Computed values

formula & symmetry & system & method & remark & electronic density of states near the Fermi level (within about 0.2 eV) [states/eV per atom] \\
\hline
Cu1 Ni3 Sn3 (010) surface & Cm, No. 8 & slab thickness = 4.0 Å & r²SCAN & - & 0.855 \\
Cr1 V4 W3 (110) surface & P4/mmm, No. 123 & slab thickness = 6.4 Å & WC & - & 1.143 \\
ordered Ba0.5Ca0.5 (100) surface & P4/nmm, No. 129 & slab thickness = 11.7 Å & r2SCAN+SOC & - & 1.327 \\
La2 Mg1 Y1 (100) surface & I-4m2, No. 119 & slab thickness = 4.9 Å & GGA-PBEsol & - & 1.718 \\
Ni3 Si4 (001) surface & C2/m, No. 12 & slab thickness = 9.0 Å & GGA-PBEsol & - & 0.287 \\
Ca1 Pd2 Sb1 (001) surface & Pnma, No. 62 & slab thickness = 9.1 Å & HSE & - & 0.342 \\
Mg1 Pt1 Sc1 (001) surface & Pnma, No. 62 & slab thickness = 8.3 Å & HISS & - & 0.424 \\
Au4 In2 Sb1 (10-11) surface & R-3m, No. 166 & slab thickness = 9.3 Å & LDA & doubtful: the cells may differ in a second way, such as a distortion that only some of them made, so their differences needn't come from the stated change & 0.392 \\